{"formula": "zinc-blende SiGe", "sg": "F-43m", "case": "Mn on Si's site, an ordered alloy, charge 0, spin 3/2, about C3v symmetry", "xc": "DFT-HSE06", "remark": "may be spin-contaminated; sensitive to the k-mesh", "total germanium spin population [electrons]": -0.98, "total manganese spin population [electrons]": 4.32, "total silicon spin population [electrons]": -0.34}